Computed values

tetragonal SnCdO2 [P4mm], on the lattice of SnZnO2
functional: PBE+D3(BJ)
mean nearest-neighbour distance: 2.199 Å
⟨d_NN⟩ (Cd site, 4-fold coordination): 2.243 Å

tetragonal Ti3VO8 [P-4m2], +1.6% uniaxial strain along [001], other dimensions held
functional: PBE
mean nearest-neighbour distance: 1.943 Å
min. Ti–1NN distance: 1.946 Å
maximum first-shell Ti–neighbour separation r_max: 2.037 Å

rhombohedral LiY3Pd2Zn2 [R-3m], on the lattice of LiY3Pd2Cd2
functional: PBE
mean nearest-neighbour distance: 2.848 Å
⟨d_NN⟩ (Zn site, 7-fold coordination): 2.819 Å

orthorhombic TaNb2C3 [Amm2], on the lattice of TaNb2N3
functional: PBEsol
mean nearest-neighbour distance: 2.214 Å
⟨d_NN⟩ (C site, 6-fold coordination): 2.216 Å

monoclinic PtNiGe2 [P21/m], +1.5% biaxial strain in the (001) plane, other dimensions held
functional: PBEsol
mean nearest-neighbour distance: 2.408 Å
min. Pt–1NN distance: 2.503 Å
maximum first-shell Pt–neighbour separation r_max: 2.979 Å

tetragonal ordered PbS0.5Se0.5 [P4/nmm], -2.4% uniaxial strain along [001], other dimensions held
functional: r2SCAN
mean nearest-neighbour distance: 2.936 Å
min. Pb–1NN distance: 2.898 Å
maximum first-shell Pb–neighbour separation r_max: 3.041 Å

cubic ruthenium monosilicide [P213], on the lattice of NiSi
functional: PBE
mean nearest-neighbour distance: 2.328 Å
⟨d_NN⟩ (Ru site, 7-fold coordination): 2.424 Å

tetragonal Sn3SeTe2 [I4/mmm], +3.6% shear strain between [001] and [100]
functional: PBEsol
mean nearest-neighbour distance: 3.023 Å
min. Se–1NN distance: 2.956 Å
maximum first-shell Se–neighbour separation r_max: 3.094 Å